First-principles data

Calculations on tetragonal MnIr5Al4 (P4/mmm, #123) with r2SCAN yield a magnetic moment per atom of 0.00 μB/atom. Calculations on orthorhombic FeSe2F2 (Cmmm, #65) with r²SCAN+rVV10 yield a magnetic moment per atom of 0.00 μB/atom. Calculations on RbBa2TeO6 (P21/c) with r2SCAN yield a magnetic moment per atom of 0.10 μB/atom. Calculations on trigonal NaLiTcBr6 (P-31c, #163) with r²SCAN+rVV10 yield a magnetic moment per atom of 0.00 μB/atom. With r2SCAN, we obtain for monoclinic GdY3S6 (P21/m, #11) a magnetic moment per atom of 0.70 μB/atom. With r2SCAN, we obtain for monoclinic ordered YGa0.5Al0.5 (P21/m, #11) a magnetic moment per atom of 0.13 μB/atom. Calculations on Fr3Mn2Br7 (I4/mmm) with r²SCAN+U+rVV10 yield a magnetic moment per atom of 0.00 μB/atom. With r2SCAN, we obtain for Pd4Ag (Immm) a magnetic moment per atom of 0.23 μB/atom. With r2SCAN, we obtain for orthorhombic Ba5AlRh2O11 (Pnma, #62) a magnetic moment per atom of 0.16 μB/atom. With r²SCAN+rVV10, we obtain for monoclinic FeTc2O8 (C2/m, #12) a magnetic moment per atom of 0.36 μB/atom. Calculations on tetragonal ordered Rb0.5K0.5CuF4 (I-4, #82) with r2SCAN yield a magnetic moment per atom of 0.00 μB/atom. Calculations on Rb4KPd3F12 (Im-3m) with r2SCAN yield a magnetic moment per atom of 0.00 μB/atom.